Simulation summary

* ZrSnS2Te2 (Cm, monoclinic): LDA DOS within ~0.4 eV of EF 0.312 states/eV per atom
* PbAt2, nanosheet, bilayer, parallel stacking, At above subsurface At: rev-vdW-DF2 computed Eg^dir 1.866 eV
* NiAs-type SnCu (P63/mmc): LDA DOS within ~0.4 eV of EF 0.327 states/eV per atom
* Na2SrCaSb2 (P-4m2, tetragonal), superlattice period 2 + 2: HSE06 mass density 3.276 g/cm^3, mean nearest-neighbor separation 3.239 angstrom, a-axis length 5.308 angstrom, c lattice constant 15.01 angstrom, average distance from Ca to its 4 nearest neighbors 3.215 angstrom, average distance from Sr to its 4 nearest neighbors 3.287 angstrom
* ordered Sn0.125Ge0.125Si0.75 (I-4, tetragonal), superlattice period 1 + 1: SCAN cell volume per atom 21.9 Å³ per atom
* HfV2MoN2 (Imm2, orthorhombic): r2SCAN mass density 9.396 g/cm^3, mean nearest-neighbor separation 2.069 angstrom, a-axis length 4.254 angstrom, lattice constant b 4.257 angstrom, c lattice constant 7.893 angstrom, average distance from Hf to its 3 nearest neighbors 2.128 angstrom
* ordered Hf0.5Ti0.5Cr2 (F-43m, cubic), superlattice period 1 + 1: PET-OMat-S (machine-learned potential) bulk elastic modulus 194 GPa
* GeP, nanosheet, bilayer, parallel stacking, P above subsurface P: LDA conduction band minimum below the vacuum level 4.55 eV